DFT results

| formula | case | functional | remark | core-level Ru 3d5/2 binding energy (from the Fermi level, calibrated to one measured line) [eV] | core-level Ru 3d5/2 binding-energy shift (relative to the substrate's own line) [eV] |
|---|---|---|---|---|---|
| Ru(0001)-(1×1)-H with H in all fcc hollows | surface Ru atom (bonded to 4 H and 9 Ru, and to Si of the adsorbate; 0.3 Å above the adsorbate-free surface's top heavy atom; one of 2 alike) beside intact adsorbed SiH3(NMe2), adsorbed at an areal density of 0.99/nm² | PBEsol ΔSCF on r2SCAN+rVV10 geometries | its lab check passed, but had no case like this | 279.92 | -0.07 |